Compound, Symmetry, Functional, Reflectance at 450 nm [%], Reflectance at 550 nm [%], Reflectance at 633 nm [%], Reflectance at 650 nm [%]
SrCu6Sb4, P-6, r2SCAN, 51, 55, 56, 56
La2Ir3Al5, Ibam, r2SCAN, 44, 43, 47, 47